formula & symmetry & case & functional & result & experimental value \\
\hline
Pb$_3$C$_5$ & Cm & - & rev-vdW-DF2 & ρ$_{calc}$ 7.578 g/cm3; mean nearest-neighbor separation 1.730 angstrom; unit-cell edge length a 13.66 angstrom; b-axis length 3.012 angstrom; c-axis lattice parameter 7.367 angstrom; conventional unit-cell parameter β 99.81 degrees & - \\
HfZrS4 & - & sheet, +3.6% uniaxial strain along a shortest lattice vector, other dimensions held & LDA & strain energy E$_s$ 12.25 meV atom⁻¹; σ$_{2D}$ (uniaxial, tensile positive) 2.836 N/m & - \\
MnCoNi$_6$ & Pmm2 & - & revPBE & magnetic moment per atom 1.07 μ_B/atom & - \\
AlN & - & +2.4% shear strain between [0001] and [1-100] & MACE-MPA-0+D3(BJ) (machine-learned potential) & strain energy E$_s$ 1.989 meV atom⁻¹; stress in shear 2.542 GPa & - \\
CaLa2HfZn4 & R-3m & -1% uniaxial strain along [0001] & PBEsol & mean transverse strain ε$_{trans}$ 0.246 % & - \\
HfZrSn$_2$S$_8$ & C2/m & - & PBE & E$_f$ -0.90 eV per atom & - \\
TiSiO$_4$ & I-4 & on the lattice of SnSiO4 & PBE & total (electronic + ionic) dielectric constant 5.1 & Ti0.5Si0.5O2 (alloy): static permittivity 23 (sol-gel film calcined at 600 C, 0.5 kHz to 13 MHz, approximate) \\
GaAlN$_2$ & P3m1 & - & GW (G0W0@PBE) & theoretical minimum direct band gap 4.047 eV & - \\
Ti$_3$CN$_2$ & P-3m1 & +1% biaxial strain in the (11-20) plane & PBE & cell volume per atom 9.9 Å³ per atom & - \\
MgAl & R-3m & -1% uniaxial strain along [1-100] & MEAM (force field) & strain energy E$_s$ 0.348 meV atom⁻¹; σ (uniaxial, tension positive) -0.565 GPa & - \\
Zn$_2$SiO$_4$ phase II & - & +6.75% shear strain between [110] and [001] & MACE-MPA-0+D3(BJ) (machine-learned potential) & strain energy E$_s$ 10.61 meV atom⁻¹; stress in shear 4.329 GPa & - \\
CdHgS2 & R3m & +1% uniaxial strain along [11-20] & PBE & cell volume per atom 26.5 Å³ per atom & - \\